First-principles data

According to r2SCAN, CaCu2In [Pmma] has a permittivity at 633 nm (ε1) of -9.9 and a permittivity at 633 nm (ε2) of 14.
At the r2SCAN+rVV10 level, SrAgPb2Cl8 [P2/m] shows a permittivity at 633 nm (ε1) of 3.4 and a permittivity at 633 nm (ε2) of 0.91.
According to r2SCAN, Ir2CuGa [Fm-3m] has an electrons per atom (filled shells, Ga 4p) of 2.4 and a band centre from the Fermi level (filled shells, Ga 4p) of -4.49 eV.
At the HSE06 level, Sr5O(AsO4)3 [P6_3/m] shows a theoretical band gap of 3.6 eV.
According to r2SCAN+rVV10, Rb2GeOTeSe [C2/m] has an electrons per atom (filled shells, O 2p) of 5.0, a band centre from the valence band top (filled shells, O 2p) of -3.64 eV, an electrons per atom (filled shells, Te 5s) of 1.8, a band centre from the valence band top (filled shells, Te 5s) of -9.69 eV, an electrons per atom (filled shells, Te 5p) of 4.7 and a band centre from the valence band top (filled shells, Te 5p) of -0.90 eV.
At the r2SCAN level, NaTaO3 [Cmcm] shows a density of 7.11 g/cm³. In experiments on NaTaO3 (perovskite type, Pnma), the density is 7.119 g/cm³ (X-ray cell volume).
At the r2SCAN level, NdP5O14 [P2_1/c] shows an elastic constant (C11) of 119 GPa, an elastic constant (C12) of 18.2 GPa, an elastic constant (C13) of 37.9 GPa, an elastic constant (C22) of 96.0 GPa, an elastic constant (C23) of 38.0 GPa and an elastic constant (C33) of 134 GPa.
According to r2SCAN, LaZrAs2 [R-3m] has a volume of 24 Å³/atom.
At the r2SCAN level, YMg3P3 [P6_3/mmc] shows a field gradient Vzz (Y) of 0.91 ×10²¹ V/m² and a field gradient's asymmetry (Y) of 0.00.
At the HSE06 level, Ni3PtTe8 [C2/m] shows a theoretical band gap of 0.0 eV.
At the r2SCAN+rVV10 level, In2Se3 [Cc] shows a mean Bader basin volume (In) of 21.0 Å³ and a mean Bader basin volume (Se) of 34.5 Å³.
According to r2SCAN, Hf3N4 [R-3m] has a hole mass (in the ab plane) of 0.51 m_e and a hole mass (along c) of 0.35 m_e.